First-principles data

compound	system	method	100 × F_cubic/F_harmonic at classical thermal displacements	percent 4-phonon contribution to τ⁻¹ of heat-carrying phonons	percentage contribution of tunneling to thermal conductivity
farringtonite Mg3(PO4)2	calculated at 300 K	r2SCAN	13	8	5